First-principles data

[r2SCAN-L] CuAu-type IrNb: density of states within about 0.4 eV of the Fermi level = 0.857 states/eV per atom
[r²SCAN] tetragonal CuMgBaAs2 [I-4m2]: density of states within about 0.4 eV of the Fermi level = 0.466 states/eV per atom
[GGA-PBEsol] orthorhombic Cr2FeO4 [Cmcm], neutral O vacancy defect (next to 3 Cr and 2 Fe), periodic cell with 42 atoms: density of states within about 0.4 eV of the Fermi level = 0.417 states/eV per atom, spin polarisation near the Fermi level = -1.24 %, net spin moment of the cell = 0.379 μB, largest spin moment on one atom = 3.389 μB
[GGA-PBEsol] orthorhombic SnAg12Sb3 [Fmm2]: density of states within about 0.4 eV of the Fermi level = 0.250 states/eV per atom, energy of mixing from Ag3Sn and Ag3Sb in the Pmmn structure = -2.057 meV/atom
[vdW-DF2] Ba2Pd6AlAs [R-3m], Ga substituting for Al, 1 in 4: density of states within about 0.4 eV of the Fermi level = 0.375 states/eV per atom
[AM05] hexagonal TaHfB4 [P6/mmm], substitutional Zr impurity at the Hf site, 1-in-4 replacement (remark: doubtful): density of states within about 0.4 eV of the Fermi level = 0.238 states/eV per atom
[r2SCAN+SOC] BaAuAl6 [P4/mmm], neutral Al interstitial, 32-atom cell: density of states within about 0.4 eV of the Fermi level = 0.253 states/eV per atom
[GGA-PBEsol] cubic NiV3 [Pm-3n]: density of states within about 0.4 eV of the Fermi level = 1.334 states/eV per atom
[r²SCAN] tetragonal BiSn2Pd9 [P4/mmm], substitutional Pb impurity at the Sn site, 1-in-4 replacement: density of states within about 0.4 eV of the Fermi level = 0.336 states/eV per atom
[optPBE-vdW] orthorhombic AlY4Se2 [Cmcm]: density of states within about 0.4 eV of the Fermi level = 0.706 states/eV per atom
[r²SCAN] MgCdHf2Pt3 [Pm]: density of states within about 0.4 eV of the Fermi level = 0.365 states/eV per atom, energy of mixing from Mg2Hf2Pt3 and Cd2Hf2Pt3 in the R3m structure = -2.896 meV/atom
[GGA-PBEsol] cubic MnCrVGe [F-43m] (remark: doubtful): density of states within about 0.4 eV of the Fermi level = 0.738 states/eV per atom, spin polarisation near the Fermi level = -52.29 %, largest spin moment on one atom = 1.309 μB